Q: What does PBE+U give for Pb₂HfTiO₆ [Fm3̄m] (ε_biax = +2.25% in the (001) plane, all other strains zero)?
A: The total energy per atom referenced to zero strain is 15.80 meV atom⁻¹ and the average in-plane stress (tensile positive) is 7.828 GPa.

Q: What does MACE-MPA-0 (machine-learned potential) give for InGaNAs [P3m1] (+1% equibiaxial strain in (112̄0))?
A: The total energy per atom referenced to zero strain is 1.446 meV atom⁻¹ and the average in-plane stress (tensile positive) is 1.177 GPa.

Q: What does MACE-MPA-0 (machine-learned potential) give for Si2GeSn [Cm] (+0.5% uniaxial strain along [100])?
A: The total energy per atom referenced to zero strain is 0.117 meV atom⁻¹ and the tension-positive uniaxial stress is 0.310 GPa.

Task: estimate the SevenNet-0 (machine-learned potential) result for Si₂GeO₆ [C2] (+1.5% equibiaxial strain in (001)).
Answer: total energy per atom referenced to zero strain 1.286 meV atom⁻¹ and average in-plane stress (tensile positive) 1.005 GPa

Task: estimate the DFT (PBE) result for a two-dimensional crystal of gallium monosulfide (in-plane ε_xx = ε_yy = -1.2%).
Answer: total energy per atom referenced to zero strain 2.945 meV atom⁻¹ and avg. in-plane σ_2D (tension > 0) -1.315 N/m

Q: What does DFT (PBE) give for HgZnO₂ [Cmmm] (under uniaxial strain of +2.4% in the [100] direction)?
A: The total energy per atom referenced to zero strain is 1.732 meV atom⁻¹ and the tension-positive uniaxial stress is 1.560 GPa.

Q: What does PET-OMat-S (machine-learned potential) give for CdZnSSe [P3m1] (+1% biaxial strain in the (0001) plane)?
A: The total energy per atom referenced to zero strain is 1.421 meV atom⁻¹ and the average in-plane stress (tensile positive) is 0.904 GPa.

Task: estimate the PET-OMat-S (machine-learned potential) result for MnCoPtNi₅ [Pmmm] (-1% equibiaxial strain in (001)).
Answer: total energy per atom referenced to zero strain 2.602 meV atom⁻¹ and average in-plane stress (tensile positive) -3.574 GPa

Q: What does Tersoff (force field) give for SiGe₇ [Pmm2] (-0.5% equibiaxial strain in (001))?
A: The total energy per atom referenced to zero strain is 0.632 meV atom⁻¹ and the average in-plane stress (tensile positive) is -0.912 GPa.

Q: What does PET-OMAD-S+D3(BJ) (machine-learned potential) give for Hg₃S₂Se [C2] (-1% equibiaxial strain in (001))?
A: The total energy per atom referenced to zero strain is 0.701 meV atom⁻¹ and the average in-plane stress (tensile positive) is -0.509 GPa.

Task: estimate the MACE-MPA-0 (machine-learned potential) result for Ti₂HfCN₂ [I4/mmm] (under uniaxial strain of -1.5% in the [001] direction).
Answer: total energy per atom referenced to zero strain 4.141 meV atom⁻¹ and tension-positive uniaxial stress -8.541 GPa

Task: estimate the CHGNet 0.3.0 (machine-learned potential) result for Ba3SnTi2O9 [P4/mmm] (+1% biaxial strain in the (100) plane).
Answer: total energy per atom referenced to zero strain 2.262 meV atom⁻¹ and average in-plane stress (tensile positive) 2.516 GPa

Q: What does DFT (PBEsol) give for zinc-blende aluminium arsenide (-3% equibiaxial strain in (110))?
A: The total energy per atom referenced to zero strain is 19.44 meV atom⁻¹ and the average in-plane stress (tensile positive) is -4.537 GPa.

Task: estimate the PET-OMAD-S (machine-learned potential) result for magnesium chromate(VI) [Cmcm] (under uniaxial strain of -2% in the [001] direction).
Answer: total energy per atom referenced to zero strain 1.261 meV atom⁻¹ and tension-positive uniaxial stress -1.797 GPa

Q: What does PET-OMAD-S (machine-learned potential) give for a two-dimensional crystal of WPCl (in-plane ε_xx = ε_yy = +4%)?
A: The total energy per atom referenced to zero strain is 32.83 meV atom⁻¹ and the avg. in-plane σ_2D (tension > 0) is 4.380 N/m.

Q: What does DFT (PBEsol) give for TlGaSeTe [Fmmm] (-0.8% uniaxial strain along [100])?
A: The total energy per atom referenced to zero strain is 0.418 meV atom⁻¹ and the tension-positive uniaxial stress is -0.570 GPa.